Simulation summary

* 8H-zinc(II) sulfide, ruthenium incorporated on the zinc sublattice (site 2 of 4), 1 in 24: rMS-RPBEl net μ_spin per cell 2 Bohr magnetons, maximum local spin moment 1.340 Bohr magnetons
* Rb2PdH4 (space group I4/mmm): RPA@r²SCAN E_f -0.30 eV/atom
* trigonal zirconium titanium carbide (ZrTi3C2) (space group P-3m1, no. 164), nitrogen incorporated on the carbon sublattice (next to 6 Ti), 1 in 12: PET-OMat-S (machine-learned potential) substitutional energy -1.99 eV
* cubic Ra2PbTeO6 (space group Fm-3m, no. 225): PBEsol E_f -1.92 eV/atom
* TiFe2Al (space group Fm-3m), (110) surface, 8.1 Å film: MACE-MPA-0 (machine-learned potential) specific surface energy 2.37 J m-2
* cubic Mn2GeS4 (space group Fd-3m, no. 227), neutral sulfur vacancy, 28-atom cell: r2SCAN average DOS within approximately ±0.4 eV of the Fermi level 0.242 states/eV per atom, spin polarization near the Fermi level 58.44 %, net μ_spin per cell 38.95 Bohr magnetons, maximum local spin moment 4.378 Bohr magnetons
* orthorhombic Sc-Ag-Al compound Sc4AgAl3 (space group Pmmm, no. 47), neutral aluminum vacancy (site 1 of 2), 32-atom cell, from the pure elements: r2SCAN formation energy 1.65 eV
* tetragonal Nb-V-Pt compound NbV4Pt5 (space group P4/mmm, no. 123): HISS theoretical E_gap 0.00 eV
* Ba2H3I (space group P-3m1), (11-20) surface, 4.4 Å film: WC E_vac − E_VBM 4.47 eV
* tetragonal Ti2Fe2Rh2GaAl (space group P-4m2, no. 115), scandium incorporated on the titanium sublattice (site 2 of 2), 1 in 8: r2SCAN a-axis lattice constant 4.205 angstrom, c lattice constant 5.943 angstrom, average distance from the impurity site to the 8 nearest atoms 2.616 angstrom, relative variation of the volume per atom 1.011 %
* tetragonal Rb5AgO2Te (space group P4/mmm, no. 123), neutral tellurium-on-silver antisite, 36-atom cell: DD-PBE0 (remark: doubtful) theoretical maximum gap around the Fermi energy 2.254 eV
* monoclinic CoRhAs2P2 (space group Pc, no. 7): HSE06 mean nearest-neighbour (NN) distance of rhodium for a coordination number of 7 2.421 angstrom, mean nearest-neighbour (NN) distance of cobalt for a coordination number of 7 2.368 angstrom